With DFT (r2SCAN), we obtain for Sc2VN3 (C2/m, #12) a volume of 10.4 Å³/atom.
With r²SCAN+U, we obtain for Fe2AlCrO6 (Pna21) a volume of 10.2 Å³/atom.
Calculations on FeCoP (Pnma, #62) with DFT (r2SCAN) yield a volume of 10.8 Å³/atom.
Calculations on GaP3N6 (P1, #1) with r²SCAN+rVV10 yield a volume of 10.7 Å³/atom.
With DFT (r2SCAN), we obtain for PtTi2O6 (Pbcn, #60) a volume of 10.4 Å³/atom.
With DFT (r2SCAN), we obtain for Li4Ga3AlGe4 (P6_3mc, #186) a volume of 17.2 Å³/atom.
Calculations on Y2CdS4 (I-4m2, #119) with DFT (r2SCAN) yield a volume of 23.1 Å³/atom.
With r²SCAN+U, we obtain for Cu4OsNb3O12 (R-3, #148) a volume of 10.9 Å³/atom.